Calculated properties

1. CoRu2 in Cmcm, orthorhombic: HSE06 formation energy per atom 0.48 eV per atom
2. Cs2Rb2Ag2PAs in Pm, monoclinic: LDA (remark: doubtful: it includes the strain energy of another functional's geometry) formation energy per atom -0.43 eV per atom